{"formula": "AgAu2Nb", "sg": "P4/mmm", "xc": "PBEsol", "lowest zone-center optical phonon frequency (negative if imaginary) [cm^-1]": 77.55}
{"formula": "Ni5PdFe6", "sg": "Cmmm", "xc": "MACE-MPA-0 (machine-learned potential)", "lowest zone-center optical phonon frequency (negative if imaginary) [cm^-1]": 118.2}
{"formula": "YRhBi2", "sg": "P4/nmm", "xc": "PET-MAD-S 1.6 (machine-learned potential)", "lowest zone-center optical phonon frequency (negative if imaginary) [cm^-1]": 29.29}
{"formula": "MoTa5", "sg": "P-3m1", "xc": "PBEsol", "lowest zone-center optical phonon frequency (negative if imaginary) [cm^-1]": 107.4}
{"formula": "MoSc5N6", "sg": "C2/m", "xc": "PET-OMat-S (machine-learned potential)", "lowest zone-center optical phonon frequency (negative if imaginary) [cm^-1]": 174.1}
{"formula": "Ni6PdPt2", "sg": "P42/mnm", "xc": "PET-OMat-S (machine-learned potential)", "lowest zone-center optical phonon frequency (negative if imaginary) [cm^-1]": 59.27}
{"formula": "AlIn2NAs2", "sg": "P3m1", "xc": "PET-MAD-S 1.6 (machine-learned potential)", "lowest zone-center optical phonon frequency (negative if imaginary) [cm^-1]": 51.13}
{"formula": "Fe3Pt2Ni", "sg": "P4/mmm", "xc": "PET-OMat-S (machine-learned potential)", "lowest zone-center optical phonon frequency (negative if imaginary) [cm^-1]": 64.88}
{"formula": "IrZrP", "sg": "P-62m", "xc": "PET-MAD-S 1.6 (machine-learned potential)", "lowest zone-center optical phonon frequency (negative if imaginary) [cm^-1]": 79.20}
{"formula": "GaFrS2", "sg": "C2/c", "xc": "PET-MAD-S 1.6 (machine-learned potential)", "lowest zone-center optical phonon frequency (negative if imaginary) [cm^-1]": 25.81}
{"formula": "W4TaTi", "sg": "Cmmm", "xc": "PET-OMAD-S (machine-learned potential)", "lowest zone-center optical phonon frequency (negative if imaginary) [cm^-1]": 135.8}
{"formula": "AlNb4C2P", "sg": "P-6m2", "xc": "PBEsol", "lowest zone-center optical phonon frequency (negative if imaginary) [cm^-1]": 105.9}
{"formula": "AlCrSe3", "sg": "Cmc21", "xc": "rVV10", "lowest zone-center optical phonon frequency (negative if imaginary) [cm^-1]": 54.34}
{"formula": "ordered Mg0.8Zn0.2Cu", "sg": "P4/mmm", "xc": "PBEsol", "lowest zone-center optical phonon frequency (negative if imaginary) [cm^-1]": 71.68}
{"formula": "TiBi4", "sg": "P4/mcc", "xc": "PET-OMat-S (machine-learned potential)", "remark": "doubtful: it relaxed to a cell whose proportions differ from the given one's by over 8%", "lowest zone-center optical phonon frequency (negative if imaginary) [cm^-1]": 35.34}
{"formula": "Co4Ir3", "sg": "R3m", "xc": "PBEsol", "lowest zone-center optical phonon frequency (negative if imaginary) [cm^-1]": 56.18}
{"formula": "GaPtZr4", "sg": "I422", "xc": "PBEsol", "lowest zone-center optical phonon frequency (negative if imaginary) [cm^-1]": 73.28}
{"formula": "ordered Sn0.5Ge0.5Se2", "sg": "P-42c", "xc": "PET-OMAD-S (machine-learned potential)", "lowest zone-center optical phonon frequency (negative if imaginary) [cm^-1]": 32.24}
{"formula": "PdCs2H2", "sg": "Pnnm", "xc": "PET-OMat-S+D3(BJ) (machine-learned potential)", "lowest zone-center optical phonon frequency (negative if imaginary) [cm^-1]": 27.22}
{"formula": "GaCo2Y2", "sg": "Cmmm", "xc": "MACE-MPA-0 (machine-learned potential)", "lowest zone-center optical phonon frequency (negative if imaginary) [cm^-1]": 100.4}
{"formula": "CoRuSc4", "sg": "I422", "xc": "PBEsol", "lowest zone-center optical phonon frequency (negative if imaginary) [cm^-1]": 76.73}
{"formula": "GaAu2BaSi", "sg": "P4/nmm", "xc": "MACE-MPA-0 (machine-learned potential)", "lowest zone-center optical phonon frequency (negative if imaginary) [cm^-1]": 28.86}
{"formula": "Ga2YLa", "sg": "P4/mmm", "xc": "PET-OMat-S (machine-learned potential)", "lowest zone-center optical phonon frequency (negative if imaginary) [cm^-1]": 77.29}
{"formula": "Pd3Pt4", "sg": "Immm", "xc": "PBEsol", "lowest zone-center optical phonon frequency (negative if imaginary) [cm^-1]": 40.71}